First-principles data

Formula	Case	Method	Remark	Result
Si(100)-(2×1), with one NH2 and one H on each dimer, and every NH2 on the same side of the row	reaction N-H* + AlMe3 → N-AlMe2* + CH4 (first ligand exchange), 1.18 nm² cell	HSE06-D3(BJ)//r2SCAN+rVV10	its k-points omit Γ, so the gap may be too wide	E$_{LUMO}$ − E$_{vac}$ of the slab after reaction, with any gaseous byproduct removed -2.60 eV
am-InGaZnO$_4$ with a surface OH concentration of 6.9 per nm²	N atom (in C10H31N5Ta; bonded to 2 C and Ta, and to Ga of the surface) of reacted Ta(NMe2)5 (turned into C10H31N5Ta (with H from the slab, on Ga and O)), adsorption density 0.86 nm⁻²	HSE06 ΔSCF on r2SCAN+rVV10 geometries	its lab check passed, but had no case like this; one small patch, and a learned potential made the glass; the surface is metastable, as it has a lower form; other products may be lower	N 1s core-level binding energy (CLBE, from the surface's pre-adsorption vacuum level, aligned to one measured peak) 403.54 eV
step in which adsorbed CH$_3$C(C)C(CH)CH$_3$ and adsorbed O react to give adsorbed CH$_3$C(C)C(C)CH$_3$ and adsorbed OH on Ru(0001)	-	r2SCAN+rVV10//rev-vdW-DF2	not checked against measurements	energy of reaction with all species adsorbed separately 0.51 eV
α-cristobalite SiO$_2$(101) with 4.9 Q³ silanols/nm²	O atom (in C13H17HfO4; bonded to C and O; one of 2 alike) of the adsorbed product of the step O-Hf(MeCp)2(OMe)* + O3 → O-Hf(MeCp)(OMe)(MeCpO3)* (earlier: Hf(MeCp)2Me(OMe) binds at O-H and loses Me as CH4), adsorption density 0.61 nm⁻²	PBEsol ΔSCF on r2SCAN+rVV10 geometries	not checked against measurements; the product may have lower forms; less sure, as electrons probably drifted into a level that the hole pulls down	BE(O 1s) − BE(O 1s, O bonded to O in O$_3$ gas) -2.77 eV
bare amorphous HfO2	ligand transfer O* + COCl2 → O-COCl* + Cl*, which hands Cl to a top Hf atom (originally bonded to 5 O), 1.19 nm² cell	rev-vdW-DF2//r2SCAN+rVV10	not checked against measurements; one patch of a glass that a learned potential made	adsorption energy before reaction (negative if bound) -0.90 eV; reaction energy from the separated reactants to the product -2.89 eV; best-site reaction energy, ΔE$_r$, with the separated reactants as the zero of energy -3.35 eV
amorphous mixed oxide of indium, gallium and zinc in the atomic proportions 2:1:1	O atom (bonded to 2 In and 1 Zn; to 3 In and 1 Zn without the defect; 2.22 Å from the defect) at an O vacancy (charge +2; the missing O was bonded to 4 In; nearest metals In at 2.1 Å, In at 2.5 Å, In at 2.6 Å, In at 2.7 Å and Zn at 3.6 Å)	LAK on r2SCAN geometries	such values missed their lab check; a learned potential made the glass; the sign means little, as η is near 1	¹⁷O quadrupolar coupling constant C_Q 2.53 MHz
amorphous Al$_2$O$_3$ film surface with an areal OH density of 7.2/nm²	MoCl5 adsorbed on a full inhibitor layer of hexafluoroacetylacetone (enol) (bound by Hhfac + OH* → C5HO2F6* + H2O; 2.7 per nm²), less one molecule per cell,, A = 1.11 nm² per cell	rev-vdW-DF2//r2SCAN+rVV10	not checked against measurements; one patch of a glass that a learned potential made; the slab has a lower form	non-dissociative adsorption energy (negative if bound) -0.57 eV
3-hexyne adsorbed on bare θ-TaN(0001), ending in Ta	coverage 1.12 per nm², intact	r2SCAN+rVV10	this method missed its lab check; the surface is metastable, as it has a lower form	ΔE$_{ads}$ (negative means binding) -5.88 eV
gas-phase dissociative ionization e⁻ + IrCp(NCMe) → Ir(NCMe)⁺ + Cp + 2 e⁻	NCMe: acetonitrile	B2GP-PLYP-D3(BJ)//ωB97X-D3(BJ)	not checked against measurements	0 K thermochemical threshold energy 10.61 eV